At the ωB97M-V//ωB97X-D3(BJ) level, the gas-phase ion-pair dissociation e⁻ + MgH(NiPr2) → Mg(NiPr2)⁺ (rearranged) + H⁻ + e⁻ (remark: not checked against measurements) shows a 0 K thermochemical limit for the reaction of 8.73 eV.

At the B2GP-PLYP-D3(BJ)//ωB97X-D3(BJ) level, the gas-phase dissociative ionization e⁻ + Te(NEt2)(OH) → Te(NEt2) + OH⁺ + 2 e⁻ (remark: not checked against measurements) shows a 0 K thermochemical limit for the reaction of 15.58 eV.

At the B2GP-PLYP-D3(BJ)//ωB97X-D3(BJ) level, the gas-phase dissociative ionization e⁻ + Ga(OH)(Me-amd)2 → Ga(OH)(Me-amd)⁺ + Me-amd + 2 e⁻ (Me-amd: N,N'-dimethylacetamidinato) (remark: not checked against measurements) shows a 0 K thermochemical limit for the reaction of 9.59 eV.

According to B2GP-PLYP-D3(BJ)//ωB97X-D3(BJ), the gas-phase ion-pair formation e⁻ + CoCp(CO)(thf) → CoCp(CO)⁻ + THF⁺ + e⁻ (thf: tetrahydrofuran) (remark: not checked against measurements; a ground state's spin is unsure; spin-contaminated) has a 0 K thermochemical limit for the reaction of 8.79 eV.

At the B2GP-PLYP-D3(BJ)//ωB97X-D3(BJ) level, the gas-phase dissociative electron attachment e⁻ + Ga(OH)(Me-amd)2 → Ga(OH)(Me-amd)⁻ + Me-amd (Me-amd: N,N'-dimethylacetamidinato) (remark: not checked against measurements) shows a 0 K thermochemical limit for the reaction of 2.66 eV.

According to B2GP-PLYP-D3(BJ)//ωB97X-D3(BJ), the gas-phase dissociative ionization e⁻ + Rh(iPr-amd)(C2H4) → Rh(C2H4)⁺ + iPr-amd + 2 e⁻ (iPr-amd: N,N'-diisopropylacetamidinato) (remark: not checked against measurements) has a 0 K thermochemical limit for the reaction of 10.65 eV.

At the ωB97M-V//ωB97X-D3(BJ) level, dissociative ionization of isolated Pt(OH)(Me-amd) by electron impact, forming Pt(OH) plus Me-amd⁺ in a rearranged structure and 2 electrons (Me-amd: N,N'-dimethylacetamidinato) (remark: not checked against measurements) shows a 0 K thermochemical limit for the reaction of 11.96 eV.

According to CCSD(T)//ωB97X-D3(BJ), the gas-phase dissociative ionization e⁻ + Sc(NMe2)2(OH) → Sc(NMe2)2 + OH⁺ + 2 e⁻ (remark: not checked against measurements) has a 0 K thermochemical limit for the reaction of 18.57 eV.